DFT results

At the PBEsol level, monoclinic ZrO2 (space group P21/c) (remark: doubtful: the differences between the cells may be largely numerical noise or rounding) shows an average electron effective mass of 1.59 mₑ.
According to LDA, tetragonal CsRbClI (space group P4mm, no. 99) (-3.6% biaxial (001) strain at constant perpendicular cell length) has an average electron effective mass of 0.36 mₑ.
At the PBEsol level, rhombohedral Cs4SnGeBr12 (space group R-3m, no. 166) (strained +1.12% in shear between [1-100] and [0001]) shows an average electron effective mass of 0.37 mₑ.
At the PBEsol level, orthorhombic HfSn2SiO8 (space group Cmm2, no. 35) shows an average electron effective mass of 0.31 mₑ.
At the r2SCAN level, rhombohedral sodium bismuth disulfide (space group R-3m, no. 166) shows an average electron effective mass of 0.27 mₑ.
According to PBE, SnSi7 (space group I-42m) has an average electron effective mass of 0.27 mₑ.
According to PBE, orthorhombic ditantalum pentoxide (space group Pmmn, no. 59) (ε_[001] = -1%, uniaxial) has an average electron effective mass of 0.42 mₑ.
At the vdW-DF level, tetragonal RbAgCl2 (space group P4/mmm, no. 123) shows an average electron effective mass of 0.38 mₑ.
According to vdW-DF, hexagonal WMoSe4 (space group P-6m2, no. 187) (biaxially strained by +1.6% in the (0001) plane) has an average electron effective mass of 0.83 mₑ.
At the r2SCAN level, monoclinic Ta3NbO10 (space group Pm, no. 6) (biaxially strained by +3.6% in the (001) plane) shows an average electron effective mass of 1.28 mₑ.
At the GLLB-SC level, trigonal W2Mo2Se3Te5 (space group P3m1, no. 156) (biaxially strained by -0.8% in the (0001) plane) shows an average electron effective mass of 0.66 mₑ.
According to r2SCAN+D4+SOC, orthorhombic KThCuS3 (space group Cmcm, no. 63) has an average electron effective mass of 1.02 mₑ.
At the PBEsol level, cubic rubidium hexaiodoplatinate(IV) (remark: doubtful: the gap is so narrow that the bands may be inverted) shows an average electron effective mass of 0.29 mₑ.
At the BLYP level, monoclinic ScIn3Ga2N6 (space group Cm, no. 8) shows an average electron effective mass of 0.14 mₑ.
According to PBE+D3(BJ), B2NP (space group C2/m) has an average electron effective mass of 0.23 mₑ.
According to LDA, matlockite-type SrFBr (strained +1.8% in shear between [001] and [110]) has an average electron effective mass of 0.50 mₑ.
At the PBE+D3 level, trigonal InGa3Se4 (space group P3m1, no. 156) shows an average electron effective mass of 0.09 mₑ.
According to PBEsol, orthorhombic SnGe3O8 (space group Immm, no. 71) (ε_[010] = -0.8%, uniaxial) has an average electron effective mass of 0.21 mₑ.
At the PBE level, AlNbO4 (space group I41/a) shows an average electron effective mass of 1.80 mₑ.
According to PBE, CuGaW2O8 (space group P2) (-3% biaxial strain in the (001) plane) has an average electron effective mass of 1.26 mₑ.
At the PBE level, KBiSn2O6 (space group Amm2) (-2% uniaxial strain along [010]) shows an average electron effective mass of 0.31 mₑ.
According to r2SCAN, monoclinic MgZnAl4O8 (space group Cm, no. 8) (+1.5% biaxial (001) strain at constant perpendicular cell length) has an average electron effective mass of 0.37 mₑ.
According to PBEsol, tetragonal NaPAsI (space group P4mm, no. 99) has an average electron effective mass of 0.27 mₑ.
At the LAK level, orthorhombic PbGeSSe (space group Pmc2_1, no. 26) (biaxially strained by -0.5% in the (010) plane) (remark: doubtful: it relaxed to a cell whose proportions differ from the given one's by over 8%) shows an average electron effective mass of 0.39 mₑ.
According to PBE, orthorhombic Cs2Pb2Cl3Br3 (space group Pmmm, no. 47) has an average electron effective mass of 0.21 mₑ.
At the PBE level, tetragonal PbSrTi2O6 (space group P4/mmm, no. 123) (with the lattice vectors of BaSrTi2O6) (remark: doubtful) shows an average electron effective mass of 0.66 mₑ.
At the PBE level, 4H-carborundum (biaxially strained by -2.4% in the (0001) plane) shows an average electron effective mass of 0.35 mₑ. As measured, unstrained SiC (4H, P63mc) has an electron mass of 0.36 m_e (conductivity).
According to PBE, rutile MgF2 (space group P42/mnm) (+0.8% uniaxial strain along [110]) has an average electron effective mass of 0.53 mₑ.
At the r2SCAN level, tetragonal Ba2ScNbO6 (space group P4/mmm, no. 123) (remark: doubtful) shows an average electron effective mass of 0.47 mₑ.
At the PW91 level, tetragonal Ca2AgInO4 (space group P4/mmm, no. 123) shows an average electron effective mass of 0.35 mₑ.
At the PBE+D3(BJ) level, rhombohedral In2TeSe (space group R3m, no. 160) (-4.5% biaxial (0001) strain at constant perpendicular cell length) shows an average electron effective mass of 0.08 mₑ.
At the PW91 level, rhombohedral Li16Sb2N8O (space group R-3, no. 148) shows an average electron effective mass of 0.43 mₑ.